Within Meep, on r²SCAN with the gap of HSE06, Mn3ScO6 [Ia-3] is found to have a wire grid polariser extinction ratio (ER) at 193 nm of 36.9 dB and a TM transmittance of the wire grid at 193 nm of 23 %.